{"formula": "SrMgNb2O6", "sg": "P4/mmm", "xc": "GGA-PBEsol", "formation enthalpy [eV atom⁻¹]": -2.57}
{"formula": "ordered SbTe0.5Se0.5", "sg": "P3m1, No. 156", "xc": "PET-OMAD-S (machine-learned potential)", "remark": "doubtful: it includes the strain energy of another functional's geometry", "formation enthalpy [eV atom⁻¹]": -0.15}
{"formula": "Mn2Al2PbSi", "sg": "P4mm, No. 99", "xc": "DFT-LDA", "formation enthalpy [eV atom⁻¹]": 0.02}
{"formula": "ScGa2AlO6", "sg": "R3, No. 146", "xc": "GGA-PBEsol", "formation enthalpy [eV atom⁻¹]": -2.61}
{"formula": "KMo2Mn2O10", "sg": "C2/m, No. 12", "xc": "PBE+U", "formation enthalpy [eV atom⁻¹]": -1.98}
{"formula": "ordered Ge0.25Si0.75C", "sg": "Pmm2, No. 25", "xc": "r2SCAN+rVV10", "formation enthalpy [eV atom⁻¹]": 0.48}
{"formula": "CuGaO2", "sg": "P4mm", "xc": "r²SCAN", "remark": "doubtful: it includes the strain energy of another functional's geometry", "formation enthalpy [eV atom⁻¹]": -0.84}
{"formula": "Cu6Al5", "sg": "C2/c, No. 15", "xc": "DFT-LDA", "remark": "doubtful: it includes the strain energy of another functional's geometry", "formation enthalpy [eV atom⁻¹]": -0.11}
{"formula": "ordered In0.5Ga0.5Te", "sg": "R3m, No. 160", "xc": "optB88-vdW", "formation enthalpy [eV atom⁻¹]": -0.34}
{"formula": "SiC", "sg": "Cm", "xc": "GGA-PBE", "formation enthalpy [eV atom⁻¹]": 0.36, "experiment": "SiC (phase not stated): formation enthalpy -65.3 kJ/mol (298 K)"}
{"formula": "LaRhSn", "sg": "P-62m, No. 189", "xc": "GGA-PBEsol", "formation enthalpy [eV atom⁻¹]": -0.90}
{"formula": "W3NbS6Se2", "sg": "P3m1, No. 156", "xc": "PBE+D3(BJ)", "formation enthalpy [eV atom⁻¹]": -0.89}
{"formula": "ordered Ta0.5Nb0.5WSe4", "sg": "Cmmm, No. 65", "xc": "DFT-LDA", "formation enthalpy [eV atom⁻¹]": -0.41}
{"formula": "Sr2RuCrO6", "sg": "I4/m, No. 87", "xc": "PBE+U", "formation enthalpy [eV atom⁻¹]": -2.48}
{"formula": "Ni4GaGe3", "sg": "Pmc21", "xc": "GGA-PBE", "formation enthalpy [eV atom⁻¹]": -0.31}
{"formula": "ordered GaSe0.75S0.25", "sg": "P3m1, No. 156", "xc": "PBE+D3(BJ)", "formation enthalpy [eV atom⁻¹]": -0.59}
{"formula": "GaB2N2P", "sg": "P3m1, No. 156", "xc": "PET-OMAD-S (machine-learned potential)", "formation enthalpy [eV atom⁻¹]": -0.38}
{"formula": "ordered Cu3P0.5As0.5", "sg": "P4/mmm, No. 123", "xc": "PET-OMAD-S (machine-learned potential)", "formation enthalpy [eV atom⁻¹]": 0.02}
{"formula": "HfZrTi2S8", "sg": "P3m1", "xc": "optB88-vdW", "formation enthalpy [eV atom⁻¹]": -1.69}
{"formula": "Fe5Co2Ni3", "sg": "P2/m, No. 10", "xc": "PET-OMat-S (machine-learned potential)", "formation enthalpy [eV atom⁻¹]": -0.02}
{"formula": "ordered Cd0.5Zn0.5Ga2O4", "sg": "F-43m, No. 216", "xc": "GGA-PBE", "remark": "doubtful: it includes the strain energy of another functional's geometry", "formation enthalpy [eV atom⁻¹]": -1.68}
{"formula": "Rb2LiSbI6", "sg": "Fm-3m, No. 225", "xc": "DFT-LDA", "formation enthalpy [eV atom⁻¹]": -1.49}
{"formula": "V2FeO3F3", "sg": "P21, No. 4", "xc": "PBE+U", "formation enthalpy [eV atom⁻¹]": -2.59}
{"formula": "tetragonal PbTiO3", "sg": "P4mm, No. 99", "xc": "GGA-PBE", "formation enthalpy [eV atom⁻¹]": -2.31, "experiment": "formation enthalpy -286.5 kcal/mol (distorted CaTiO3 type, 298 K)"}